{"formula": "AlP(110) deposited on BeTe(110)", "xc": "r2SCAN+rVV10", "work of separation [J/m2]": 1.67, "minimum distance across the interface d_min [Å]": 2.15, "potential step due to the interface dipole [eV]": 0.0933}